With PET-OMat-S (machine-learned potential), we obtain for In4GaAsBi4 in R3m a modulus of rigidity (Hill average) of 14.23 GPa, an E_Hill of 37.37 GPa, a second-order elastic constant C11 of 55.85 GPa, a second-order elastic constant C12 of 25.45 GPa, a second-order elastic constant C13 of 18.63 GPa and a second-order elastic constant C33 of 62.26 GPa. With PET-OMat-S (machine-learned potential), we obtain for CuPdRhSc in Pmmm a modulus of rigidity (Hill average) of 54.34 GPa, an E_Hill of 144.8 GPa, a polycrystalline Poisson's ratio ν (Hill average) of 0.332, a longitudinal wave speed c_L in a polycrystal of 4.957 km/s, a transverse sound velocity v_t of the polycrystalline aggregate of 2.486 km/s and a Debye temperature Θ_D from the average sound velocity of 336.6 K. Calculations on MoNbTi3Si3 in P4mm with SevenNet-l3i5 (machine-learned potential) yield a modulus of rigidity (Hill average) of 41.15 GPa, an E_Hill of 112.6 GPa, a second-order elastic constant C11 of 163.5 GPa, a second-order elastic constant C12 of 138.9 GPa, a second-order elastic constant C13 of 123.2 GPa and a second-order elastic constant C33 of 188.7 GPa. Calculations on SnCsTe3 in P-1 with DFT-PBEsol yield a modulus of rigidity (Hill average) of 4.85 GPa, an E_Hill of 12.79 GPa, a highest Γ-point phonon frequency of the simulation cell of 195.4 cm-1, a polycrystalline Poisson's ratio ν (Hill average) of 0.318, a longitudinal wave speed c_L in a polycrystal of 1.876 km/s and a transverse sound velocity v_t of the polycrystalline aggregate of 0.970 km/s. With DFT-PBEsol, we obtain for RbKPdBrCl3 in Pm a modulus of rigidity (Hill average) of 7.53 GPa, an E_Hill of 18.94 GPa, a highest Γ-point phonon frequency of the simulation cell of 332.3 cm-1, a mixing energy relative to RbKPdBr4 and RbKPdCl4 in the Pmmm structure of 0.890 meV per atom, a polycrystalline Poisson's ratio ν (Hill average) of 0.258 and a longitudinal wave speed c_L in a polycrystal of 2.693 km/s. With PET-MAD-S 1.6 (machine-learned potential), we obtain for Au3Na3H4F2 in Cm a modulus of rigidity (Hill average) of 7.64 GPa, an E_Hill of 21.04 GPa, a polycrystalline Poisson's ratio ν (Hill average) of 0.378, a longitudinal wave speed c_L in a polycrystal of 2.439 km/s, a transverse sound velocity v_t of the polycrystalline aggregate of 1.081 km/s and a Debye temperature Θ_D from the average sound velocity of 147.7 K. With PET-OMat-S (machine-learned potential), we obtain for Zn3Hg3Se2S2Te2 in Cm a modulus of rigidity (Hill average) of 18.22 GPa, an E_Hill of 48.25 GPa, a highest Γ-point phonon frequency of the simulation cell of 273.7 cm-1, a mixing energy relative to Hg3Zn3Se4Te2 and Hg3Zn3S4Te2 in the Cm structure of -5.941 meV per atom, a polycrystalline Poisson's ratio ν (Hill average) of 0.324 and a longitudinal wave speed c_L in a polycrystal of 3.320 km/s. Calculations on Au2NiFeLa3 in Cm with PET-OMat-S (machine-learned potential) (remark: not the ground state) yield a modulus of rigidity (Hill average) of 17.85 GPa, an E_Hill of 48.95 GPa, a highest Γ-point phonon frequency of the simulation cell of 251.0 cm-1, a mixing energy relative to La3Ni2Au2 and La3Fe2Au2 in the C2/m structure of 22.71 meV per atom, a polycrystalline Poisson's ratio ν (Hill average) of 0.371 and a longitudinal wave speed c_L in a polycrystal of 3.119 km/s. Calculations on ordered ZnSi0.75Ge0.25N2 in P1 with DFT-PBEsol yield a modulus of rigidity (Hill average) of 113.0 GPa, an E_Hill of 285.5 GPa, a highest Γ-point phonon frequency of the simulation cell of 895.6 cm-1, a mixing energy relative to ZnSiN2 and ZnGeN2 in the Pna21 structure of 3.913 meV per atom, a polycrystalline Poisson's ratio ν (Hill average) of 0.264 and a longitudinal wave speed c_L in a polycrystal of 8.194 km/s. Calculations on KCu3O2 in P2 with DFT-PBEsol yield a modulus of rigidity (Hill average) of 10.90 GPa, an E_Hill of 30.46 GPa, a polycrystalline Poisson's ratio ν (Hill average) of 0.397, a longitudinal wave speed c_L in a polycrystal of 3.691 km/s and a transverse sound velocity v_t of the polycrystalline aggregate of 1.523 km/s. With SOGGA, we obtain for TaScSr2O6 in P4/mmm a modulus of rigidity (Hill average) of 99.74 GPa, an E_Hill of 249.0 GPa, a second-order elastic constant C11 of 283.1 GPa, a second-order elastic constant C12 of 120.6 GPa and a second-order elastic constant C13 of 79.69 GPa. Calculations on NbRhBa2O6 in Fm-3m with DFT-r2SCAN yield a modulus of rigidity (Hill average) of 97.84 GPa, an E_Hill of 247.6 GPa, a second-order elastic constant C11 of 330.6 GPa, a second-order elastic constant C12 of 98.15 GPa and a second-order elastic constant C44 of 87.18 GPa. Calculations on ordered Mg1.5Zn0.5SnO4 in R-3m with DFT-PBEsol yield a modulus of rigidity (Hill average) of 61.44 GPa, an E_Hill of 162.7 GPa, a second-order elastic constant C11 of 256.9 GPa, a second-order elastic constant C12 of 111.5 GPa and a second-order elastic constant C13 of 94.14 GPa. Calculations on ordered Cs0.25Rb0.75Sr0.5Ca0.5As in Fmm2 with SevenNet-l3i5 (machine-learned potential) yield a modulus of rigidity (Hill average) of 5.60 GPa, an E_Hill of 15.02 GPa, a highest Γ-point phonon frequency of the simulation cell of 189.8 cm-1, a mixing energy relative to Rb2SrCaAs2 and Cs2SrCaAs2 in the P-4m2 structure of 1.391 meV per atom, a polycrystalline Poisson's ratio ν (Hill average) of 0.342 and a longitudinal wave speed c_L in a polycrystal of 2.635 km/s. Calculations on Ga5InSb5As in P3m1 with PET-OMat-S+D3(BJ) (machine-learned potential) yield a modulus of rigidity (Hill average) of 26.45 GPa, an E_Hill of 67.20 GPa, a second-order elastic constant C11 of 87.40 GPa, a second-order elastic constant C12 of 30.41 GPa, a second-order elastic constant C13 of 26.33 GPa and a second-order elastic constant C33 of 98.02 GPa. Calculations on AgCs5Cl4 in I4/mmm with PET-MAD-S 1.6 (machine-learned potential) yield a modulus of rigidity (Hill average) of 6.27 GPa, an E_Hill of 16.20 GPa, a second-order elastic constant C11 of 21.00 GPa, a second-order elastic constant C12 of 13.91 GPa, a second-order elastic constant C13 of 4.07 GPa and a second-order elastic constant C33 of 30.15 GPa. Calculations on Ag2Cs3I in P4/mmm with DFT (LDA) (remark: doubtful: it relaxed to a cell whose proportions differ from the given one's by over 8%) yield a modulus of rigidity (Hill average) of 7.89 GPa, an E_Hill of 19.84 GPa, a second-order elastic constant C11 of 22.38 GPa, a second-order elastic constant C12 of 11.63 GPa, a second-order elastic constant C13 of 7.13 GPa and a second-order elastic constant C33 of 25.95 GPa. Calculations on In2AuCu5 in I4/mmm with PET-OMAD-S (machine-learned potential) yield a modulus of rigidity (Hill average) of 37.81 GPa, an E_Hill of 102.6 GPa, a second-order elastic constant C11 of 164.1 GPa, a second-order elastic constant C12 of 96.44 GPa, a second-order elastic constant C13 of 105.3 GPa and a second-order elastic constant C33 of 137.7 GPa. Calculations on AlGa2PAs2 in I-4m2 with PET-OMat-S (machine-learned potential) yield a modulus of rigidity (Hill average) of 41.19 GPa, an E_Hill of 102.4 GPa, a second-order elastic constant C11 of 129.2 GPa, a second-order elastic constant C12 of 23.01 GPa, a second-order elastic constant C13 of 47.09 GPa and a second-order elastic constant C33 of 105.1 GPa. With DFT-PBEsol, we obtain for SrCaCl4 in P4/nmm (2 + 2 superlattice) a modulus of rigidity (Hill average) of 13.42 GPa, an E_Hill of 36.27 GPa, a polycrystalline Poisson's ratio ν (Hill average) of 0.351, a longitudinal wave speed c_L in a polycrystal of 4.504 km/s, a transverse sound velocity v_t of the polycrystalline aggregate of 2.156 km/s and a Debye temperature Θ_D from the average sound velocity of 244.2 K. Calculations on Cs2LiAgThO4 in Cm with DFT-PBEsol yield a modulus of rigidity (Hill average) of 22.22 GPa, an E_Hill of 57.76 GPa, a polycrystalline Poisson's ratio ν (Hill average) of 0.300, a longitudinal wave speed c_L in a polycrystal of 3.399 km/s and a transverse sound velocity v_t of the polycrystalline aggregate of 1.817 km/s. Calculations on K2SnTeO6 in R3 with SevenNet-l3i5 (machine-learned potential) yield a modulus of rigidity (Hill average) of 28.97 GPa, an E_Hill of 74.84 GPa, a second-order elastic constant C11 of 149.9 GPa, a second-order elastic constant C12 of 72.07 GPa, a second-order elastic constant C13 of 20.74 GPa and a second-order elastic constant C33 of 71.38 GPa. Calculations on NiScGe in P63mc with PET-OMat-S (machine-learned potential) yield a modulus of rigidity (Hill average) of 58.12 GPa, an E_Hill of 148.7 GPa, a second-order elastic constant C11 of 216.8 GPa, a second-order elastic constant C12 of 99.47 GPa, a second-order elastic constant C13 of 70.52 GPa and a second-order elastic constant C33 of 135.3 GPa. With PET-OMat-S (machine-learned potential), we obtain for Ta3HfC4 in Cmmm a modulus of rigidity (Hill average) of 187.2 GPa, an E_Hill of 462.5 GPa, a polycrystalline Poisson's ratio ν (Hill average) of 0.235, a longitudinal wave speed c_L in a polycrystal of 6.241 km/s, a transverse sound velocity v_t of the polycrystalline aggregate of 3.673 km/s and a Debye temperature Θ_D from the average sound velocity of 536.8 K. Calculations on ordered CdBr0.75Cl1.25 in Pm with rVV10 yield a modulus of rigidity (Hill average) of 10.23 GPa, an E_Hill of 26.80 GPa, a highest Γ-point phonon frequency of the simulation cell of 218.2 cm-1, a mixing energy relative to CdBr2 and CdCl2 in the R-3m structure of 3.232 meV per atom and a polycrystalline Poisson's ratio ν (Hill average) of 0.310. With DFT-PBEsol, we obtain for V4ZnCuC2 in P-6m2 a modulus of rigidity (Hill average) of 86.93 GPa, an E_Hill of 225.1 GPa, a second-order elastic constant C11 of 327.7 GPa, a second-order elastic constant C12 of 124.5 GPa, a second-order elastic constant C13 of 114.8 GPa and a second-order elastic constant C33 of 287.0 GPa. With MACE-MPA-0 (machine-learned potential), we obtain for NiNbB in P-62m a modulus of rigidity (Hill average) of 106.2 GPa, an E_Hill of 274.7 GPa, a second-order elastic constant C11 of 351.2 GPa, a second-order elastic constant C12 of 148.1 GPa, a second-order elastic constant C13 of 176.1 GPa and a second-order elastic constant C33 of 295.2 GPa. With DFT-PBEsol, we obtain for BiScRa2O6 in Fm-3m a modulus of rigidity (Hill average) of 83.84 GPa, an E_Hill of 207.6 GPa, a polycrystalline Poisson's ratio ν (Hill average) of 0.238, a longitudinal wave speed c_L in a polycrystal of 5.242 km/s and a transverse sound velocity v_t of the polycrystalline aggregate of 3.073 km/s. Calculations on NaYSTe in Cmmm with MACE-MPA-0 (machine-learned potential) yield a modulus of rigidity (Hill average) of 27.91 GPa, an E_Hill of 69.65 GPa, a highest Γ-point phonon frequency of the simulation cell of 264.9 cm-1, a polycrystalline Poisson's ratio ν (Hill average) of 0.248, a longitudinal wave speed c_L in a polycrystal of 4.444 km/s and a transverse sound velocity v_t of the polycrystalline aggregate of 2.573 km/s. With DFT-PBEsol, we obtain for KNbS3 in R-3 a modulus of rigidity (Hill average) of 13.40 GPa, an E_Hill of 34.53 GPa, a second-order elastic constant C11 of 73.10 GPa, a second-order elastic constant C12 of 34.98 GPa and a second-order elastic constant C13 of 12.11 GPa. With PET-OMAD-S (machine-learned potential), we obtain for ordered Al0.75Ga0.25 in Pm-3m a modulus of rigidity (Hill average) of 23.20 GPa, an E_Hill of 63.04 GPa, a second-order elastic constant C11 of 98.35 GPa, a second-order elastic constant C12 of 62.42 GPa, a second-order elastic constant C44 of 27.53 GPa and a polycrystalline Poisson's ratio ν (Hill average) of 0.359. With MACE-MPA-0 (machine-learned potential), we obtain for CoRhMnSi in F-43m a modulus of rigidity (Hill average) of 69.15 GPa, an E_Hill of 186.6 GPa, a second-order elastic constant C11 of 256.9 GPa, a second-order elastic constant C12 of 181.2 GPa, a second-order elastic constant C44 of 103.5 GPa and a polycrystalline Poisson's ratio ν (Hill average) of 0.349.